We ran LDA on V4Mo [R-3m] and found that its D(E) averaged from about 0.2 eV below to about 0.2 eV above E_F is 1.391 states/eV per atom.

We ran vdW-DF-cx on a 2D sheet of Sn3Se4 [R-3m] (2L) (remark: doubtful) and found that its D(E) averaged from about 0.2 eV below to about 0.2 eV above E_F is 0.490 states/eV per atom.

When a (101)-oriented Zr2MoGe2 surface [P4/mbm] (9.9 Å thick film) is calculated with r2SCAN, the D(E) averaged from about 0.2 eV below to about 0.2 eV above E_F is 0.580 states/eV per atom.

When a (010)-oriented NbPdSi surface [Pnma] (9.4 Å thick film) is calculated with r2SCAN, the D(E) averaged from about 0.2 eV below to about 0.2 eV above E_F is 0.706 states/eV per atom.

When a (001)-oriented MgPd2Ag6 surface [C2/m] (6.0 Å thick film) is calculated with r2SCAN, the D(E) averaged from about 0.2 eV below to about 0.2 eV above E_F is 0.322 states/eV per atom.

When a (110)-oriented CoNiCuAl surface [F-43m] (4.0 Å thick film) is calculated with r2SCAN, the D(E) averaged from about 0.2 eV below to about 0.2 eV above E_F is 0.592 states/eV per atom, the spin polarization P close to the Fermi level is -15.11 % and the maximum atom-resolved spin moment is 1.645 Bohr magnetons.

We ran vdW-DF2 on a (100)-oriented Ba2Cu3Se2O2 surface [I4/mmm] (4.0 Å thick film) (remark: doubtful) and found that its D(E) averaged from about 0.2 eV below to about 0.2 eV above E_F is 0.446 states/eV per atom.

We ran optB86b-vdW on a (001) thin film of AuSn4 (≈10 Å thick, Sn → Sb substitution at the outermost Sn sites) and found that its D(E) averaged from about 0.2 eV below to about 0.2 eV above E_F is 0.347 states/eV per atom.